With DFT-r2SCAN, we obtain for the (101) surface plane of Au4Cu [I4/mmm, no. 139] (t_film = 11.3 Å) a work function Φ of 4.97 eV. With OFR2, we obtain for the P_Se defect (5-fold site) in LaCuSe2 [P21/c, no. 14] (12.5% P-doped) a calculated max. energy gap near E_F of 0.924 eV and a calculated ε(lowest unoccupied) − ε(highest occupied) of 0.000 eV.